First-principles data

## monoclinic ZnY2O4 (No. 12), CB electrons
r2SCAN with spin–orbit coupling results
Seebeck coefficient α for a doping density of 1e+18/cm³ at 900 K: -567 μV/K
Seebeck coefficient α for a doping density of 1e+19/cm³ at 900 K: -370 μV/K
Seebeck coefficient α for a doping density of 1e+20/cm³ at 900 K: -183 μV/K
Seebeck coefficient α for a doping density of 1e+21/cm³ at 900 K: -44 μV/K

## rhombohedral TaInMn2O6 (No. 146)
r2SCAN+U results
rms atomic displacement of manganese per Cartesian direction at 298 K: 0.083 Å
rms atomic displacement of indium per Cartesian direction at 298 K: 0.065 Å
rms atomic displacement of tantalum per Cartesian direction at 298 K: 0.059 Å
rms atomic displacement of oxygen per Cartesian direction at 298 K: 0.081 Å

## monoclinic Al3AsSe3 (No. 8), temperature: 600 K
r2SCAN+rVV10 results
median phonon MFP for thermal transport: 29 nm
median speed of heat-carrying phonons: 2.2 km s⁻¹
κ-weighted median phonon relaxation time: 13 ps

## Ba4ZrO6 (R-3c)
r²SCAN results
average phonon frequency of the Ba atoms: 100 1/cm
average phonon frequency of the Zr atoms: 218 1/cm
average phonon frequency of the O atoms: 316 1/cm

## hexagonal Ba(ClO4)2·3H2O (No. 176), CB electrons
HSE06 with spin–orbit coupling results
Seebeck coefficient α for a doping density of 1e+18/cm³ at 600 K: -500 μV/K
Seebeck coefficient α for a doping density of 1e+19/cm³ at 600 K: -304 μV/K
Seebeck coefficient α for a doping density of 1e+20/cm³ at 600 K: -129 μV/K

## monoclinic Sn3SrSe4 (No. 6)
r2SCAN and r2SCAN+rVV10 results
highest infrared-active longitudinal optical mode frequency: 205 1/cm

## orthorhombic SnRhCuS4 (No. 74)
r²SCAN results
E_hull: 0.0 meV per atom
atomisation energy per atom: 4.08 eV atom⁻¹
theoretical density: 5.25 g/cm^3
heat of formation with spin-orbit effects included: -0.586 eV atom⁻¹

## tetragonal Zn2TeS (No. 115)
r²SCAN results
electronic contribution to the dielectric constant: 6.73
ionic permittivity: 3.31
refractive index (RI): 2.59
birefringence: 0.004
below-gap reflectance: 0.197
electronic part of the polarisability (α_el): 14.9 Å³ per formula unit

## orthorhombic PdF4 (No. 43)
r2SCAN with spin–orbit coupling results
remark: The undoped crystal's own electrons and holes change the coefficient by 10 μV/K or more up to 10¹⁹ per cm³ at 900 K, and the second set's often at heavier doping and lower temperature too. Those values hang on the gap, and on giving electrons and holes the same relaxation time. r2SCAN usually makes a gap too narrow. HSE06 gives these bands a gap of 2.97 eV; The holes are so heavy that they may hop rather than move in bands, which the calculation assumes
intrinsic S_aa(600 K): -406 μV/K
intrinsic S_aa(900 K): -288 μV/K
undoped b-axis Seebeck coefficient at 600 K: -109 μV/K
undoped b-axis Seebeck coefficient at 900 K: -87 μV/K
Seebeck coefficient along c at zero doping and T = 600 K: -238 μV/K
Seebeck coefficient along c at zero doping and T = 900 K: -160 μV/K

## C5A3 (Al6Ca5O14), CB electrons
r2SCAN with spin–orbit coupling results
Seebeck coefficient α for a doping density of 1e+18/cm³ at room temperature: -390 μV/K
Seebeck coefficient α for a doping density of 1e+19/cm³ at room temperature: -201 μV/K
Seebeck coefficient α for a doping density of 1e+20/cm³ at room temperature: -62 μV/K

## hexagonal PdDySb (No. 186)
HSE results
relaxation-time-normalized electrical conductivity of the undoped crystal parallel to the a axis at room temperature: 25 ×10¹⁸ per Ω m s
relaxation-time-normalized electrical conductivity of the undoped crystal parallel to the a axis at 600 K: 29 ×10¹⁸ per Ω m s
relaxation-time-normalized electrical conductivity of the undoped crystal parallel to the a axis at 900 K: 35 ×10¹⁸ per Ω m s
c-axis electrical conductivity per relaxation time σ/τ of the undoped material at room temperature: 12 ×10¹⁸ per Ω m s
c-axis electrical conductivity per relaxation time σ/τ of the undoped material at 600 K: 14 ×10¹⁸ per Ω m s
c-axis electrical conductivity per relaxation time σ/τ of the undoped material at 900 K: 17 ×10¹⁸ per Ω m s

## orthorhombic GaLaOSe2 (No. 29), temperature: 600 K
r²SCAN results
third- to second-order force ratio F_3/F_2 in percent at classical thermal displacements: 24
percentage contribution of four-phonon processes to the scattering of heat-carrying phonons: 11
percent of lattice heat conduction due to interband phonon tunneling: 11